HSE predicts that rhombohedral CdZn3S4 (R3m, #160) has a lattice parameter a of 3.907 Å, a cell parameter along the c axis of 38.65 Å, a crystal density of 4.259 g/cm³, a ⟨dNN⟩ of 2.369 Å and a minimum nearest-neighbour distance of 2.341 Å.

r²SCAN gives a substitutional Si impurity at the Al site (SiAl) in B20 PtAl (P2_13, #198) (1 out of 16) a lattice parameter a of 4.874 Å, an avg. dopant–NN distance (7 neighbors) of 2.565 Å and an atomic volume change ΔΩ/Ω0 of -0.225 %.

r²SCAN predicts that a substitutional Pb impurity at the Ga site (PbGa) (4-fold site) in orthorhombic Y2Pt4Ga3Si (C222, #21) (1 out of 9) has a lattice parameter a of 5.888 Å, a b-axis lattice constant of 5.896 Å, a cell parameter along the c axis of 10.59 Å, an avg. dopant–NN distance (4 neighbors) of 2.650 Å and an atomic volume change ΔΩ/Ω0 of 2.241 %.

r²SCAN predicts that a substitutional Sb impurity at the Se site (SbSe) in tetragonal Zn2SeTe (P-4m2, #115) (1 out of 8) has a lattice parameter a of 4.186 Å, a cell parameter along the c axis of 5.902 Å, an avg. dopant–NN distance (4 neighbors) of 2.583 Å and an atomic volume change ΔΩ/Ω0 of 1.161 %.

r²SCAN gives Sn2Ge3Si7 (Pm) a lattice parameter a of 5.686 Å, a b-axis lattice constant of 4.017 Å and a cell parameter along the c axis of 12.05 Å.

r²SCAN gives Rb2NbSeCl5 (I4mm) a lattice parameter a of 7.141 Å and a cell parameter along the c axis of 10.31 Å.

r²SCAN predicts that Y2Pt5Cu5 (Pmmm) has a lattice parameter a of 4.307 Å, a b-axis lattice constant of 5.035 Å and a cell parameter along the c axis of 8.990 Å.

GGA-PBEsol predicts that a substitutional Co impurity at the Au site (CoAu) (site 1 of 2) in monoclinic KAuCl4 (P2_1/c, #14) (1 out of 4) has a lattice parameter a of 8.590 Å, a b-axis lattice constant of 6.347 Å, a cell parameter along the c axis of 12.08 Å, an avg. dopant–NN distance (4 neighbors) of 2.185 Å and an atomic volume change ΔΩ/Ω0 of -2.483 %.

r²SCAN gives a substitutional Nb impurity at the W site (NbW) in tetragonal W2B (I4/mcm, #140) (1 out of 16) a lattice parameter a of 5.572 Å, a cell parameter along the c axis of 4.772 Å, an avg. dopant–NN distance (15 neighbors) of 2.781 Å and an atomic volume change ΔΩ/Ω0 of 0.665 %.

r2SCAN+rVV10 gives monoclinic Sc2Ge3Te6 (Cm, #8) a lattice parameter a of 7.056 Å, a b-axis lattice constant of 4.074 Å and a cell parameter along the c axis of 22.05 Å.

r²SCAN predicts that a substitutional Ag impurity at the Sn site (AgSn) (10-fold site) in hexagonal Pt2Sn3 (P6_3/mmc, #194) (5.56% Ag-doped) has a lattice parameter a of 4.336 Å, a cell parameter along the c axis of 13.16 Å, an avg. dopant–NN distance (10 neighbors) of 3.030 Å and an atomic volume change ΔΩ/Ω0 of -0.774 %.

r2SCAN+D3(BJ) gives monoclinic InGeTe (C2/m, #12) a lattice parameter a of 7.260 Å, a b-axis lattice constant of 4.193 Å, a cell parameter along the c axis of 12.53 Å, a crystal density of 5.591 g/cm³, a ⟨dNN⟩ of 2.657 Å and a mean separation ⟨d⟩ between germanium and its 4 closest neighbors of 2.559 Å.